Ga2W in #166 | PBEsol (remark: without LO-TO splitting) | highest optical phonon frequency at Γ 333 cm-1
Mg5Pd in #123 | MS-B86bl | E_form -0.2 eV atom⁻¹
ordered Ga0.2Al0.8N in #44, uniaxial [100] strain of +1% | PBEsol | V/N 11 A^3/atom
AlGa2N2P in #156 | HSEsol | calculated band gap E_g 0.0 eV